Li5PTe [P4/mmm]; PBEsol+D3(BJ); hole mass (harmonic mean over directions): 0.427 m_e
InSbSSe2 [P3m1]; r²SCAN; hole mass (harmonic mean over directions): 0.530 m_e
CaAgTeF [P4/nmm], +1% uniaxial strain along [001]; HSE (remark: doubtful); hole mass (harmonic mean over directions): 0.613 m_e
Se [C222_1], -3% uniaxial strain along [010], other dimensions held; r²SCAN+D3(BJ) (remark: doubtful: it relaxed to a cell whose proportions differ from the given one's by over 8%); hole mass (harmonic mean over directions): 0.735 m_e; energy relative to the unstrained cell: 2.857 meV/atom; uniaxial stress, positive in tension: -0.655 GPa [experiment: unstrained Se (trigonal, P3121): hole mass = 1.4 m_e (density-of-states)]
Zn3In2Se6 [R3], +2.25% uniaxial strain along [11-20], other dimensions held; GGA-PBEsol; hole mass (harmonic mean over directions): 0.268 m_e; energy relative to the unstrained cell: 2.610 meV/atom; uniaxial stress, positive in tension: 1.567 GPa
In2AlBN4 [Pm]; GGA-PBEsol; hole mass (harmonic mean over directions): 0.351 m_e
CsLiHgTe2 [I-4m2]; r²SCAN; hole mass (harmonic mean over directions): 0.369 m_e; shear modulus (Hill average): 11.35 GPa; Young's modulus (Hill average): 28.56 GPa; elastic constant C11: 43.96 GPa; elastic constant C12: 6.89 GPa
ZnCdTe2 [P-4m2], +3% uniaxial strain along [110], other dimensions held; DFT-LDA; hole mass (harmonic mean over directions): 0.127 m_e
SnGeO3 [P2_1/m]; optB88-vdW; hole mass (harmonic mean over directions): 1.418 m_e
Mg2ZrTiO6 [R3], +1.2% biaxial strain in the (11-20) plane; r²SCAN; hole mass (harmonic mean over directions): 1.982 m_e; energy relative to the unstrained cell: 2.676 meV/atom; mean in-plane stress, positive in tension: 3.540 GPa
Pb2AlNbO6 [Fm-3m], +2.4% uniaxial strain along [110], other dimensions held; r²SCAN; hole mass (harmonic mean over directions): 0.452 m_e; energy relative to the unstrained cell: 6.421 meV/atom; uniaxial stress, positive in tension: 7.372 GPa
Ca2ZrSnS6 [P2_1/c]; GLLB-SC; hole mass (harmonic mean over directions): 0.693 m_e
Sr5BiPO2 [Cm]; mBEEF (remark: doubtful); hole mass (harmonic mean over directions): 0.587 m_e
Na3MnO4 [I-42m]; TM; hole mass (harmonic mean over directions): 3.412 m_e; largest spin moment on one atom: 1.600 μB
Zn2Cd2SSeTe2 [Amm2], -2.4% biaxial strain in the (001) plane, other dimensions held; GGA-PBEsol; hole mass (harmonic mean over directions): 0.163 m_e; energy relative to the unstrained cell: 12.64 meV/atom; mean in-plane stress, positive in tension: -3.067 GPa
C7H8N4Te [P21], -3% biaxial strain in the (010) plane, other dimensions held; mBEEF (remark: doubtful); hole mass (harmonic mean over directions): 7.115 m_e
Sn2GeZnO4 [Pm]; DFT-LDA (remark: doubtful: the gap is so narrow that the bands may be inverted); hole mass (harmonic mean over directions): 0.512 m_e
Li5PS4Cl2 [Amm2], -1.5% uniaxial strain along [010]; GGA-PBEsol; hole mass (harmonic mean over directions): 1.236 m_e; energy relative to the unstrained cell: 0.576 meV/atom; uniaxial stress, positive in tension: -0.602 GPa
BaPb2Te3 [P-3m1]; GLLB-SC; hole mass (harmonic mean over directions): 0.360 m_e
PbCdTe2 [P-4m2]; WC; hole mass (harmonic mean over directions): 0.569 m_e
SnGeSe2 [Pm]; rev-vdW-DF2; hole mass (harmonic mean over directions): 0.332 m_e
Ga4TeSe3 [P63mc], +1% uniaxial strain along [1-100]; DFT-LDA; hole mass (harmonic mean over directions): 0.104 m_e; energy relative to the unstrained cell: 0.652 meV/atom; uniaxial stress, positive in tension: 0.831 GPa
PbGeO3 [Pmmn]; LMBJ; hole mass (harmonic mean over directions): 1.391 m_e
LiAgAlInS4 [I-4], +2.25% shear strain between [001] and [100]; r²SCAN (remark: doubtful); hole mass (harmonic mean over directions): 1.587 m_e